MACE-MPA-0 (machine-learned potential) run on FePt2Ni intermetallic (P4/mmm, No. 123), +2% biaxial strain in the (110) plane finished: energy relative to the unstrained cell = 12.18 meV/atom, mean in-plane stress, positive in tension = 7.027 GPa
PET-OMAD-S (machine-learned potential) run on 4H-BaRuO3 (P63/mmc), -1.5% biaxial strain in the (0001) plane finished: energy relative to the unstrained cell = 4.458 meV/atom, mean in-plane stress, positive in tension = -3.669 GPa
PET-OMAD-S (machine-learned potential) run on ordered Hf0.25Ti0.75Si0.5Ge0.5 (Pm, No. 6), -2.25% biaxial strain in the (001) plane, other dimensions held finished: energy relative to the unstrained cell = 17.12 meV/atom, mean in-plane stress, positive in tension = -8.236 GPa
DFT-PBEsol run on gallium aluminum nitride (GaAl2N3) (P3m1, No. 156), +3% uniaxial strain along [0001] finished: energy relative to the unstrained cell = 11.61 meV/atom, uniaxial stress, positive in tension = 11.58 GPa
r2SCAN+rVV10 run on 2H-tungsten(IV) selenide, -4.5% biaxial strain in the (0001) plane finished: energy relative to the unstrained cell = 69.67 meV/atom, mean in-plane stress, positive in tension = -12.87 GPa
PET-OMat-S+D3(BJ) (machine-learned potential) run on K4OI2 (I4/mmm, No. 139), +2% biaxial strain in the (100) plane, other dimensions held finished: energy relative to the unstrained cell = 3.382 meV/atom, mean in-plane stress, positive in tension = 0.742 GPa
DFT-r2SCAN run on ordered Ba0.5Sr0.5TiO3 (Amm2, No. 38), +1.2% biaxial strain in the (001) plane finished: energy relative to the unstrained cell = 3.973 meV/atom, mean in-plane stress, positive in tension = 4.170 GPa
MACE-MPA-0 (machine-learned potential) run on monoclinic gallium sesquioxide, +3% biaxial strain in the (001) plane finished: energy relative to the unstrained cell = 18.54 meV/atom, mean in-plane stress, positive in tension = 8.770 GPa
non-SCC DFTB (tight binding) run on silicon(IV) oxide (C2/c, No. 15), -0.8% biaxial strain in the (010) plane finished: energy relative to the unstrained cell = 0.546 meV/atom, mean in-plane stress, positive in tension = -0.783 GPa
PET-MAD-S 1.6 (machine-learned potential) run on ordered Sn0.2Si0.8C (I-4m2, No. 119), +0.75% biaxial strain in the (100) plane finished: energy relative to the unstrained cell = 1.888 meV/atom, mean in-plane stress, positive in tension = 3.532 GPa
PET-OMAD-S (machine-learned potential) run on Hf2CN (C2), +1.5% biaxial strain in the (001) plane finished: energy relative to the unstrained cell = 7.725 meV/atom, mean in-plane stress, positive in tension = 6.892 GPa
DFT-PBE run on GeHfO4 (Cmmm, No. 65), -2.4% uniaxial strain along [001], other dimensions held finished: energy relative to the unstrained cell = 9.863 meV/atom, uniaxial stress, positive in tension = -11.55 GPa
SevenNet-0 (machine-learned potential) run on FeCoNi (I4mm), +1% biaxial strain in the (100) plane finished: energy relative to the unstrained cell = 1.034 meV/atom, mean in-plane stress, positive in tension = 1.480 GPa
MACE-MPA-0 (machine-learned potential) run on platinum silicide (Pt2Si3) (P6_3/mmc, No. 194), +1.6% biaxial strain in the (0001) plane finished: energy relative to the unstrained cell = 6.826 meV/atom, mean in-plane stress, positive in tension = 4.180 GPa
MACE-MPA-0 (machine-learned potential) run on rutile-type vanadium difluoride, -0.5% biaxial strain in the (001) plane finished: energy relative to the unstrained cell = 0.216 meV/atom, mean in-plane stress, positive in tension = -0.542 GPa
rev-vdW-DF2 run on indium monophosphide, +1% biaxial strain in the (001) plane finished: energy relative to the unstrained cell = 1.294 meV/atom, mean in-plane stress, positive in tension = 0.802 GPa
PET-OMat-S (machine-learned potential) run on BaPd2PAs (P4mm, No. 99), +1.5% shear strain between [001] and [100] finished: energy relative to the unstrained cell = 0.340 meV/atom, shear stress = 0.336 GPa
DFT-PBEsol run on AlBN2 (R3m, No. 160), +1% uniaxial strain along [0001] finished: energy relative to the unstrained cell = 1.560 meV/atom, uniaxial stress, positive in tension = 6.314 GPa
MACE-MPA-0 (machine-learned potential) run on Ni4AgCuSn2 intermetallic (R-3m, No. 166), +1.5% biaxial strain in the (10-10) plane, other dimensions held finished: energy relative to the unstrained cell = 5.801 meV/atom, mean in-plane stress, positive in tension = 4.193 GPa
DFT (LDA) run on zinc-blende AlAs (F-43m), -4.5% biaxial strain in the (001) plane finished: energy relative to the unstrained cell = 34.52 meV/atom, mean in-plane stress, positive in tension = -5.742 GPa
SevenNet-l3i5 (machine-learned potential) run on TiTa2W2Cr intermetallic (C2/m, No. 12), +3.6% uniaxial strain along [100], other dimensions held finished: energy relative to the unstrained cell = 19.43 meV/atom, uniaxial stress, positive in tension = 10.31 GPa
MACE-MPA-0+D3(BJ) (machine-learned potential) run on BiSb3Se4Te2 (Pm, No. 6), +2.4% biaxial strain in the (001) plane finished: energy relative to the unstrained cell = 5.990 meV/atom, mean in-plane stress, positive in tension = 1.395 GPa
GFN1-xTB (tight binding) run on ordered In0.25Ga0.5Al0.25P (Cm, No. 8), +2% biaxial strain in the (010) plane, other dimensions held finished: energy relative to the unstrained cell = 9.166 meV/atom, mean in-plane stress, positive in tension = 3.070 GPa
EAM (force field) run on TaW2Mo2 (C2/m), +0.8% biaxial strain in the (001) plane finished: energy relative to the unstrained cell = 2.939 meV/atom, mean in-plane stress, positive in tension = 3.617 GPa
MACE-MPA-0+D3(BJ) (machine-learned potential) run on Al7As4Sb3 (R3m, No. 160), -4.5% biaxial strain in the (0001) plane finished: energy relative to the unstrained cell = 43.74 meV/atom, mean in-plane stress, positive in tension = -6.332 GPa
DFT (LDA) run on CdTiPAs (R3m), +2% biaxial strain in the (0001) plane finished: energy relative to the unstrained cell = 5.299 meV/atom, mean in-plane stress, positive in tension = 1.931 GPa
DFT-PBE run on rubidium hydroxide (Cmcm, No. 63), +3% shear strain between [010] and [001] finished: energy relative to the unstrained cell = 0.085 meV/atom, shear stress = 0.046 GPa
DFT-PBEsol run on Zr2Co2In intermetallic (P4/mbm, No. 127), +3% uniaxial strain along [100] finished: energy relative to the unstrained cell = 5.736 meV/atom, uniaxial stress, positive in tension = 3.618 GPa
EAM (force field) run on gamma-CuTi-type TiAg, -0.75% biaxial strain in the (001) plane finished: energy relative to the unstrained cell = 0.502 meV/atom, mean in-plane stress, positive in tension = -0.596 GPa
rigid-ion Morse (force field) run on manganese nickel oxide (MnNi3O4) (P2/m, No. 10), +1% biaxial strain in the (001) plane finished: energy relative to the unstrained cell = 1.957 meV/atom, mean in-plane stress, positive in tension = 3.172 GPa
DFT-PBE run on ordered Ga0.5Al0.5P0.75As0.25 (Amm2, No. 38), +1.2% uniaxial strain along [010] finished: energy relative to the unstrained cell = 1.111 meV/atom, uniaxial stress, positive in tension = 1.430 GPa
MACE-MPA-0 (machine-learned potential) run on CdSnGe2O7 (C2, No. 5), -2% uniaxial strain along [100] finished: energy relative to the unstrained cell = 2.041 meV/atom, uniaxial stress, positive in tension = -2.438 GPa